Calculations on the ligand transfer F* + Al(CH3)3 → CH3* + AlF(CH3)2, which hands CH3 to a top Si atom (originally bonded to 3 N and 1 F) on β-Si3N4(0001) slab whose surface carries 6.0 F atoms and 6.0 NH species per nm² (surface area of 1.50 nm² per cell) with transition-state theory on r²SCAN+rVV10 (remark: this method missed its lab check on barriers; a higher saddle may lie on the way) yield a log10 r (r in s⁻¹ per free site) from the gas phase at 1 Torr, 150 °C of -11.7, a log10 r (r in s⁻¹ per free site) from the gas phase at 1 Torr, 250 °C of -9.8, a log10 r (r in s⁻¹ per free site) from the gas phase at 1 Torr, 350 °C of -8.5, a log10 of the rate constant (s⁻¹) from the adsorbed state at 150 °C of -6.7, a log10 of the rate constant (s⁻¹) from the adsorbed state at 250 °C of -3.3 and a log10 of the rate constant (s⁻¹) from the adsorbed state at 350 °C of -1.1.

Calculations on the reaction SiH4(g) + H* → SiH3* + H2(g) (exchange with a surface group; the molecule's Si atom gives one of its own H atoms to the leaving group, and takes the surface's) at a surface Si atom on H-terminated Si(001)-(2×1) (A = 2.36 nm² per surface cell) with transition-state theory on r²SCAN+rVV10 (remark: not checked against measurements) yield a log10 r (r in s⁻¹ per free site), from the gas phase at 1 Torr and 400 °C of -11.2, a log10 r (r in s⁻¹ per free site), from the gas phase at 1 Torr and 600 °C of -7.3, a log10 r (r in s⁻¹ per free site), from the gas phase at 1 Torr and 800 °C of -4.8 and a log10 r (r in s⁻¹ per free site), from the gas phase at 1 Torr and 1000 °C of -3.0.

Calculations on the etch step (*CH2)SiF2(CH3) + HF(g) → *CH3 + SiF3(CH3)(g) (HF breaking the last Si-C back bond) on α-cristobalite SiO2(101) at a single-silanol coverage of 4.9 groups/nm² (simulation cell of 1.63 nm²) with transition-state theory on r²SCAN+rVV10 (remark: this method missed its lab check on barriers) yield a log₁₀ of the barrier-crossing rate (s⁻¹ per free site) from the gas phase at 250 °C and 1 Torr of -8.2, a log₁₀ of the barrier-crossing rate (s⁻¹ per free site) from the gas phase at 600 °C and 1 Torr of -3.8, a log10 of the rate constant in s⁻¹ for reaction from the adsorbed state at 25 °C of -16.5, a log10 of the rate constant in s⁻¹ for reaction from the adsorbed state at 250 °C of -4.1 and a log10 of the rate constant in s⁻¹ for reaction from the adsorbed state at 600 °C of 2.6.

With transition-state theory on HSE06-D3(BJ)//r²SCAN+rVV10 with a ωB97M-V cluster correction, we obtain for the etch step (*Ge)(*GeCl)(*Si)SiCl + Cl2(g) → (*Ge)(*Si)SiCl2 + *GeCl2 (Cl2 breaking the Si-Ge dimer bond) on Si0.5Ge0.5(100)-(2×1) with its dimer atoms each bearing one Cl (surface area of 1.22 nm² per cell) (remark: r2SCAN+rVV10 missed its lab check on barriers; a lower path may exist; one random arrangement of the alloy) a log10 r (r in s⁻¹ per free site) from the gas phase at 1 Torr, 25 °C of -27.0, a log10 r (r in s⁻¹ per free site) from the gas phase at 1 Torr, 250 °C of -14.5, a log10 r (r in s⁻¹ per free site) from the gas phase at 1 Torr, 600 °C of -7.7, a log10 of the rate constant (s⁻¹) from the adsorbed state at 25 °C of -19.9 and a log10 of the rate constant (s⁻¹) from the adsorbed state at 250 °C of -6.5.